Calculated properties

r²SCAN predicts that an In atom (neighbours O at 2.07, 2.10, 2.14, 2.19 and 2.27 Å; nearest metal Zn at 3.02 Å; 4.21 Å from the defect) at an O vacancy (charge +1; the missing O was bonded to 1 In, 1 Ga and 1 Zn; nearest metals In at 1.8 Å, Ga at 2.2 Å, Zn at 2.2 Å, Zn at 2.8 Å and Ga at 3.0 Å) in a-InGaZnO₄ model prepared by cooling at 3 K/ps (remark: not checked against measurements; a learned potential made the glass; it may ionize in a larger cell; this method's Ga and In couplings were 30 to 70% too small in two measured radicals; the isotropic part lacks core polarization; this form is never the stable one in HSE06) has an A_iso(¹¹⁵In) of 158 MHz, a ¹¹⁵In hyperfine interaction along the principal axis of weakest coupling of 157 MHz, an intermediate-magnitude principal value of the ¹¹⁵In hyperfine tensor of 157 MHz and a largest-magnitude eigenvalue of the In-115 hyperfine matrix of 159 MHz.
LAK on r2SCAN geometries predicts that an In atom (neighbours O at 2.13, 2.13, 2.14, 2.16, 2.22 and 2.44 Å; nearest metal Zn at 3.02 Å; 3.61 Å from the defect) at an O vacancy (charge +1; the missing O was bonded to 3 Ga; nearest metals Ga at 1.8 Å, Ga at 1.9 Å, Ga at 2.1 Å, Zn at 2.7 Å and Ga at 3.6 Å) in amorphous 1:2:1 indium-gallium-zinc oxide (remark: not checked against measurements; a learned potential made the glass; the isotropic part lacks core polarization; this form is never the stable one in HSE06) has an A_iso(¹¹⁵In) of 41.0 MHz, a ¹¹⁵In hyperfine interaction along the principal axis of weakest coupling of 38.2 MHz, an intermediate-magnitude principal value of the ¹¹⁵In hyperfine tensor of 38.8 MHz and a largest-magnitude eigenvalue of the In-115 hyperfine matrix of 46.0 MHz.
r²SCAN predicts that an In atom (neighbours O at 2.08, 2.15, 2.18, 2.24, 2.27 and 2.28 Å; nearest metal Ga at 3.01 Å; 4.54 Å from the defect) at an O vacancy (charge +1; the missing O was bonded to 1 Ga and 3 Zn; nearest metals Zn at 2.1 Å, Zn at 2.2 Å, Zn at 2.5 Å, Ga at 2.5 Å and Ga at 3.1 Å) in amorphous In-Ga-Zn oxide (In:Ga:Zn = 1:3:6) (remark: not checked against measurements; a learned potential made the glass; this method's Ga and In couplings were 30 to 70% too small in two measured radicals; the isotropic part lacks core polarization; this form is never the stable one in HSE06) has an A_iso(¹¹⁵In) of -14.7 MHz, a ¹¹⁵In hyperfine interaction along the principal axis of weakest coupling of -13.7 MHz, an intermediate-magnitude principal value of the ¹¹⁵In hyperfine tensor of -14.6 MHz and a largest-magnitude eigenvalue of the In-115 hyperfine matrix of -15.8 MHz.
r²SCAN gives an In atom (neighbours O at 2.07, 2.08, 2.23, 2.25, 2.43 and 2.59 Å; nearest metal In at 3.29 Å; 5.42 Å from the defect) at an O vacancy (charge +1; the missing O was bonded to 3 In; nearest metals In at 1.8 Å, In at 2.3 Å, In at 3.4 Å, In at 3.6 Å and In at 3.7 Å) in amorphous In-Zn-O with In:Zn = 2:1 (remark: not checked against measurements; a learned potential made the glass; it may ionize in a larger cell; this method's Ga and In couplings were 30 to 70% too small in two measured radicals; the isotropic part lacks core polarization; this form is never the stable one in HSE06) an A_iso(¹¹⁵In) of 108 MHz, a ¹¹⁵In hyperfine interaction along the principal axis of weakest coupling of 104 MHz, an intermediate-magnitude principal value of the ¹¹⁵In hyperfine tensor of 105 MHz and a largest-magnitude eigenvalue of the In-115 hyperfine matrix of 115 MHz.
HSE06 on r2SCAN geometries predicts that an In atom (neighbours O at 2.06, 2.11, 2.15, 2.20, 2.23 and 2.43 Å; nearest metal In at 3.30 Å; 4.75 Å from the defect) at an O vacancy (charge +1; the missing O was bonded to 2 In and 1 Ga; nearest metals Ga at 1.7 Å, In at 1.9 Å, In at 2.7 Å, Ga at 3.1 Å and Ga at 3.3 Å) in amorphous In-Ga oxide (In:Ga = 1:1) (remark: not checked against measurements; a learned potential made the glass; this method's Ga and In couplings were 30 to 70% too small in two measured radicals; the isotropic part lacks core polarization; this form is never the stable one in HSE06) has an A_iso(¹¹⁵In) of 37.9 MHz, a ¹¹⁵In hyperfine interaction along the principal axis of weakest coupling of 36.8 MHz, an intermediate-magnitude principal value of the ¹¹⁵In hyperfine tensor of 36.9 MHz and a largest-magnitude eigenvalue of the In-115 hyperfine matrix of 39.8 MHz.
HSE06 on r2SCAN geometries gives an In atom (neighbours O at 2.11, 2.19, 2.20, 2.22 and 2.40 Å; nearest metal In at 3.06 Å; 2.1 Å from the defect) with the most spin in its sphere at an O vacancy (charge +1; the missing O was bonded to 3 In and 1 Ga; nearest metals In at 2.1 Å, In at 2.1 Å, Ga at 2.4 Å, In at 2.6 Å and In at 3.6 Å) in amorphous In-Ga-O with In:Ga = 3:1 (remark: not checked against measurements; a learned potential made the glass; it may ionize in a larger cell; this method's Ga and In couplings were 30 to 70% too small in two measured radicals; the isotropic part lacks core polarization; this form is never the stable one in HSE06) an A_iso(¹¹⁵In) of 2432 MHz, a ¹¹⁵In hyperfine interaction along the principal axis of weakest coupling of 2369 MHz, an intermediate-magnitude principal value of the ¹¹⁵In hyperfine tensor of 2372 MHz and a largest-magnitude eigenvalue of the In-115 hyperfine matrix of 2553 MHz.
LAK on r2SCAN geometries predicts that an In atom (neighbours O at 2.13, 2.13, 2.20, 2.24, 2.25 and 2.26 Å; nearest metal Zn at 2.92 Å; 3.12 Å from the defect) at interstitial H (charge 0; as H on metal; nearest metals In at 2.4 Å, Zn at 2.7 Å, Zn at 2.8 Å, Zn at 3.0 Å and In at 3.1 Å) in amorphous In-Ga-Zn oxide (In:Ga:Zn = 3:1:2) (remark: a learned potential made the glass; the structure isn't a minimum in HSE06; the isotropic part lacks core polarization; this form is never the stable one in HSE06) has an A_iso(¹¹⁵In) of -28.7 MHz, a ¹¹⁵In hyperfine interaction along the principal axis of weakest coupling of -27.9 MHz, an intermediate-magnitude principal value of the ¹¹⁵In hyperfine tensor of -28.4 MHz and a largest-magnitude eigenvalue of the In-115 hyperfine matrix of -29.8 MHz.
LAK on r2SCAN geometries predicts that an In atom (neighbours O at 2.03, 2.11, 2.15, 2.20 and 2.31 Å; H at 2.35 Å; nearest metal Zn at 2.85 Å; 2.35 Å from the defect) at interstitial H (charge 0; as H on metal; nearest metals Zn at 1.8 Å, Zn at 2.0 Å, In at 2.3 Å, In at 3.0 Å and Zn at 3.1 Å) in amorphous In-Zn-O with In:Zn = 1:3 (remark: a learned potential made the glass; the structure isn't a minimum in HSE06; the isotropic part lacks core polarization; this form is never the stable one in HSE06) has an A_iso(¹¹⁵In) of -84.0 MHz, a ¹¹⁵In hyperfine interaction along the principal axis of weakest coupling of -77.0 MHz, an intermediate-magnitude principal value of the ¹¹⁵In hyperfine tensor of -85.0 MHz and a largest-magnitude eigenvalue of the In-115 hyperfine matrix of -89.0 MHz.